* LiCd₂Te₂F₁₃ (P1): r²SCAN+D4 barrier to sliding 12.24 meV/Å², barrier to sliding, at the harder gap if there are two 12.24 meV/Å²
* NdZn₂ (Imma): GGA-PBEsol (remark: 4f moments left out) net magnetic moment 0.00 μB/atom; vs measured: saturation moment per atom = 0.607 μB (KHg2 type)